At the MACE-MPA-0 (machine-learned potential) level, an ultrathin sheet of Hf1 N1 P1 Pb1 (both in-plane lattice constants changed by -3%) shows a strain energy of 16.37 meV per atom and an average in-plane stress (tensile positive) of -3.413 N/m.
At the rev-vdW-DF2 level, ordered TiW0.5Mo0.5S4 (P3m1) shows a length of lattice vector a of 3.237 Å, a cell length c of 24.31 Å, a density ρ of 4.757 g/cm3, a ⟨dNN⟩ of 2.420 Å, a min. S–1NN distance of 2.410 Å and a longest S bond length in the first coordination shell of 2.430 Å.
According to GFN1-xTB (tight binding), 2H-WSe2 (P63/mmc) has an electron effective mass of 0.56 m0.
According to DFT-LDA, Co1 Ni1 Pd2 (P4/mmm) (biaxial ε∥ = +3%, (110) plane) has a density of states within about 0.2 eV of the Fermi energy of 1.694 states/eV per atom, a degree of spin polarisation around EF of -78.51 % and a maximum local spin moment of 1.967 μ_B.
According to GGA-PBE, As1 Cl1 Ga1 Li1 (I2_12_12_1) has a V/N of 23.6 Å3/atom.
According to PBE0@PBE, CaCO3 (calcium carbonate) (Pnma) has a theoretical band gap Eg of 7.74 eV.
According to GGA-PBE, Fe1 La2 Mn1 O6 (Fm-3m) has a V/N of 11.8 Å3/atom.
At the PET-OMAD-S (machine-learned potential) level, ordered Ga0.4Al0.6Sb0.8As0.2 (R3m) shows a second-order elastic constant C44 of 24.91 GPa.